First-principles data

According to r2SCAN, Ir6Bi5S2 (R-3m) has a shear modulus of 24 GPa and a Young's modulus of 65 GPa.